Computed values

Crystal & System & Theory & Remark & log10(r_net / s⁻¹) per site at 150 °C, competing reactions neglected & log10(r_net / s⁻¹) per site at 250 °C, competing reactions neglected & log10(r_net / s⁻¹) per site at 350 °C, competing reactions neglected \\
\hline
hydroxylated m-HfO2(-111) (2.3 terminal OH/nm², 2.3 bridging OH/nm²) & reaction O-[C3H9Si]* + HfCl4 → O-HfCl3* + [C3H9Si]Cl at a full inhibitor layer of (dimethylamino)trimethylsilane (bound by SiMe3(NMe2) + H* → SiC3H9* + C2H7N; 3.1 per nm²), less one molecule per cell,, in-plane cell area 1.31 nm², pressure of the gas 10 Pa & transition-state theory on HSE06-D3(BJ)//r2SCAN+rVV10 & not checked against measurements; the reference layer relaxed to a lower form; with estimated vibrations & -4.9 & -1.4 & 0.9 \\